Computed values

SrCu2Ge2 in #129 by r2SCAN => ⟨q_Bader⟩(Sr) 1.37 e, ⟨q_Bader⟩(Cu) -0.24 e, ⟨q_Bader⟩(Ge) -0.45 e